Simulation summary

Crystal, Space group, Functional, Result
Ta₅Ru₃, Cmmm, r2SCAN meta-GGA, stiffness coefficient c11 392 GPa; stiffness coefficient c12 176 GPa; stiffness coefficient c13 181 GPa; stiffness coefficient c22 393 GPa; stiffness coefficient c23 208 GPa; stiffness coefficient c33 390 GPa
C6H18N2O10Te2V2, P21/c, r²SCAN+U+rVV10, average electron effective mass 13.00 m₀
C₁₀H₉N₃OS, P-1, r²SCAN+rVV10, G 4.9 GPa; Young's modulus E 13.0 GPa; Poisson ratio 0.32; mass density 1.50 g/cc; K 10.4 GPa; universal elastic anisotropy (AU) 4.0
CaNb₂F₁₂, C2, r²SCAN+rVV10, magnitude of the Nb quadrupole coupling constant 22.7 MHz; frequency of the uppermost Nb NQR line 3.77 MHz